Compound  Space group  Functional  Bulk modulus [GPa]
IrRhCo2Al4  P4/mmm  MACE-MPA-0 (machine-learned potential)  207
N7 Ti4 V1 Zr2  No. 44  MACE-MPA-0 (machine-learned potential)  246
Co2 Ge2 Pd1  No. 127  PBEsol  200
Cl6 K1 Na2 Y1  No. 148  PET-MAD-S 1.6+D3(BJ) (machine-learned potential)  21
Al4 S3 Se3  No. 8  r2SCAN+D3(BJ)  41
Ga1 Nb1 O4  No. 30  PBEsol  190
YMnAu4  P4/mmm  PBEsol  128
In2 S2 Se1  No. 15  PET-OMAD-S (machine-learned potential)  72
Ta2MoFe  Fm-3m  EAM (force field)  184
Hf1 Sc5 Zn6  No. 65  PET-OMat-S (machine-learned potential)  80
cubic antiperovskite Ca$_{3}$GeO  No. 221  r²SCAN  64
Ag1 Hf1 Nb1  No. 129  GAM  119
Nb1 S6 Sn2  No. 162  rVV10  36
Co4 Ta1 Ti5  No. 123  EAM (force field)  127
BaAgZn2  R-3m  MACE-MPA-0 (machine-learned potential)  34
Ca1 F1 N1 Sr1  No. 160  PET-MAD-S 1.6 (machine-learned potential)  63
Hf3 N1 V1  No. 63  r²SCAN  160
C1 Ge6 Si1 Sn4  No. 8  r²SCAN  67
La2TeH4  R-3m  PBEsol  69
Co3 Mn3 Si2  No. 160  PBEsol  240
MnFeS3  P21/m  MACE-MPA-0 (machine-learned potential)  56
Co2PdNi3  C2/m  EAM (force field)  171
Au4 La3 Sn2  No. 12  PET-OMat-S (machine-learned potential)  72
As2 Se1 Te2  No. 166  PBEsol+D3(BJ)  63